r²SCAN run on TiNbGe₄ in F222, (110) face, 6.5 Å thick film finished: electron work function = 4.51 eV
LDA run on BiSb₃Te₆, neutral Sb-on-Te antisite defect (Sb_Te) (site 3 of 6) in a sheet, calculated in a cell of 20 atoms finished: electron work function = 5.08 eV
PBE+D3(BJ) run on VSnSe₄ in P2/m, isolated sheet, 2L finished: electron work function = 5.42 eV
PBEsol run on Fe3Ge, (111) film, about 8 Å thick, with Os for the outermost Fe finished: electron work function = 4.79 eV
PBEsol run on Ag, (110) face, 8.6 Å thick film finished: electron work function = 4.33 eV [measured: work function 4.52 eV (single crystal, (110) face, photoelectric)]
r²SCAN run on tetragonal YBa2Cu3O6 in P4/mmm, (101) surface, 11.1 Å film finished: electron work function = 3.62 eV
r2SCAN+D3(BJ) run on tetragonal LaC₂, (001) face, 13.1 Å thick film finished: electron work function = 3.85 eV
PBE run on PtNiGeSi in P4mm, (110) face, 4.7 Å thick film finished: electron work function = 4.92 eV